Crystal & Space group & Functional & Remark & Result \\
\hline
GdTiNbO$_{6}$ (gadolinium titanium niobate) & #14 & r2SCAN+U & - & theoretical density 6.07 g/cm3; formation energy with respect to competing phases 11 meV/atom \\
Ba$_{2}$NbN$_{3}$ & #36 & r²SCAN & - & formation enthalpy -1.2 eV/atom \\
HoHBr$_{2}$ & #194 & rev-vdW-DF2 & 4f moments left out & net magnetic moment μ 0.0 μ_B/atom \\
ordered AuGa$_{0.5}$Al$_{0.5}$ & #11 & r²SCAN & - & theoretical density 11.64 g/cm3; formation energy with respect to competing phases -2 meV/atom; cohesive energy per atom 3.63 eV/atom; total DOS at the Fermi energy 0.23 per eV per atom \\
PbHgO$_{2}$ & #166 & r2SCAN+rVV10 & - & formation enthalpy -0.8 eV/atom \\
Mn$_{5}$SbTe$_{8}$ & #156 & r2SCAN+rVV10 & - & site magnetic moment (max.) 4.37 μ_B; spontaneous magnetization 0.00 T; energy change from FM to the most stable non-FM ordering -139 meV per magnetic atom \\
Co$_{6}$H & #164 & r²SCAN & - & formation enthalpy 0.0 eV/atom \\
NaH$_{2}$SeI & #51 & r2SCAN+rVV10 & - & net magnetic moment μ 0.0 μ_B/atom \\